Simulation summary

the Ge/Al$_{0.5}$Ga$_{0.5}$As$_{0.9375}$P$_{0.0625}$ heterojunction on GaAs(110) was studied in HSE06 with spin–orbit coupling (remark: this method failed a lab check: barrier for electrons), where its conduction band discontinuity ΔE$_c$ (positive if higher in Al$_{0.5}$Ga$_{0.5}$As$_{0.9375}$P$_{0.0625}$) equals 0.288 eV.
Within r2SCAN+rVV10, Ta(110) on NaCl(001) (rock salt structure) is found to have an equilibrium interface separation d$_{eq}$ of 2.96 Å.
Within r2SCAN, crystalline VWN2 on amorphous Al2O3 with 7 O/nm² between them (remark: a learned potential made the glass; this method failed its lab check) is found to have a Φ$_m$,eff of 5.986 eV.
Within r2SCAN with HSE06 band edges, largely disordered Tl$_3$Nb in contact with amorphous HfO$_2$, with 2 interfacial O atoms per nm² (remark: a learned potential made the glass; doubtful) is found to have a p-type barrier height of 3.831 eV.
Within r2SCAN, β-Ga$_2$O$_3$(100) covered by LaZn is found to have an interface energy of -4.12 J m-2.
Within r2SCAN+rVV10, Cr(110) on top of fluorite-type ThO$_2$(110) (remark: this method failed a lab check: a work of adhesion's change between two substrates) is found to have an interfacial cleavage energy of 1.59 J m-2, an adhesion work (no more than twice the surface energy of the metal) of 1.59 J m-2 and a contact angle θ of 120 degrees.
P4/nmm LaOCl(001) covered by I$\bar{4}$ Ni$_3$P(110) was studied in r2SCAN+rVV10, where its d$_{min}$ (film–substrate) equals 2.34 Å and its interface dipole (ID) equals 0.77 eV.
Within r2SCAN+rVV10, Ba(110) on top of MoSi-terminated A15-type Mo$_3$Si(001) is found to have an interfacial cleavage energy of 2.08 J m-2, an adhesion work (no more than twice the surface energy of the metal) of 0.80 J m-2, a contact angle θ of 0 degrees and an equilibrium interface separation d$_{eq}$ of 2.70 Å.